First-principles data

| formula | case | method | remark | ¹⁷O quadrupolar coupling constant C_Q [MHz] | EFG asymmetry parameter η |
|---|---|---|---|---|---|
| amorphous InGaZnO4 of low density (5.53 g/cm³) | O atom (neighbours Ga at 1.85 Å (which has 4 O), Zn at 2.00 Å (4 O), In at 2.06 Å (4 O); 2.88 Å from the defect) at interstitial H (charge -1; as H on metal; nearest metals Zn at 1.7 Å, In at 1.9 Å, Ga at 3.1 Å, Ga at 3.4 Å and Zn at 3.4 Å) | LAK on r2SCAN geometries | such values missed their lab check; a learned potential made the glass; usually not the lowest form at this charge | 4.31 | 0.41 |